First-principles data

[optB86b-vdW] Cs₂Te (caesium telluride) (space group No. 62): ρ = 4.47 g/cm3, decomposition energy (negative if stable) = -145 meV/atom; vs experimental value: density = 4.3 g/cm³ (pycnometric)
[r2SCAN] Os₂TaTi (space group No. 225): ρ = 16.54 g/cm3, decomposition energy (negative if stable) = 33 meV/atom, energy of cohesion = 7.79 eV per atom, electronic DOS g(EF) = 0.72 per eV per atom
[r2SCAN] Be₂Co (space group No. 63): ρ = 5.16 g/cm3, decomposition energy (negative if stable) = 2 meV/atom, energy of cohesion = 4.33 eV per atom, electronic DOS g(EF) = 0.30 per eV per atom
[r²SCAN+U] LaCoO3 (space group R-3c): ρ = 7.32 g/cm3, decomposition energy (negative if stable) = -27 meV/atom; vs experimental value: density = 7280 kg/m³ (298 K, theoretical density from lattice constants)
[r²SCAN+rVV10] AlKTe₂ (space group No. 140): ρ = 4.21 g/cm3, decomposition energy (negative if stable) = -84 meV/atom, energy of cohesion = 3.37 eV per atom
[r²SCAN+rVV10] GaMg₆Ge₂ (space group No. 71): ρ = 3.07 g/cm3, decomposition energy (negative if stable) = 34 meV/atom, energy of cohesion = 2.70 eV per atom, electronic DOS g(EF) = 0.25 per eV per atom
[r²SCAN+rVV10] CuGe₂As₃ (space group No. 9): ρ = 5.53 g/cm3, decomposition energy (negative if stable) = -8 meV/atom, energy of cohesion = 3.63 eV per atom, electronic DOS g(EF) = 0.03 per eV per atom
[r2SCAN] Zn₃PtSr₃ (space group No. 44): ρ = 5.55 g/cm3, decomposition energy (negative if stable) = 8 meV/atom, energy of cohesion = 2.67 eV per atom, electronic DOS g(EF) = 0.50 per eV per atom
[r2SCAN] Sn₂Co₂₁B₆ (space group No. 225): ρ = 8.80 g/cm3, decomposition energy (negative if stable) = 39 meV/atom, energy of cohesion = 5.01 eV per atom, electronic DOS g(EF) = 0.93 per eV per atom
[r²SCAN+rVV10] N₃SO₂F (fluorosulfonyl azide) (space group No. 9): ρ = 2.18 g/cm3, decomposition energy (negative if stable) = 343 meV/atom, energy of cohesion = 3.94 eV per atom
[r2SCAN] Ru₅Zr₄Y (space group No. 123): ρ = 8.95 g/cm3, decomposition energy (negative if stable) = -5 meV/atom, energy of cohesion = 6.50 eV per atom, electronic DOS g(EF) = 0.26 per eV per atom
[r2SCAN] Au3Ge (space group I4/mmm): ρ = 15.54 g/cm3, decomposition energy (negative if stable) = 137 meV/atom, energy of cohesion = 3.37 eV per atom, electronic DOS g(EF) = 0.25 per eV per atom
[r2SCAN] Ag₂Pd₅Sb (space group No. 139): ρ = 11.19 g/cm3, decomposition energy (negative if stable) = 4 meV/atom, energy of cohesion = 3.84 eV per atom, electronic DOS g(EF) = 0.43 per eV per atom
[r2SCAN] La₂OSeF₂ (space group No. 166): ρ = 6.14 g/cm3, decomposition energy (negative if stable) = 16 meV/atom, energy of cohesion = 6.25 eV per atom
[r2SCAN] Sc₃SbTe₂ (space group No. 166): ρ = 5.53 g/cm3, decomposition energy (negative if stable) = -2 meV/atom, energy of cohesion = 4.48 eV per atom, electronic DOS g(EF) = 0.49 per eV per atom
[r²SCAN+rVV10] AlCl3 (space group C2/m): ρ = 2.51 g/cm3, decomposition energy (negative if stable) = -531 meV/atom, energy of cohesion = 3.78 eV per atom; vs experimental value: density = 2.44 g/cm³ (288 to 298 K), cohesive energy = 3.59 eV per atom (heats of formation)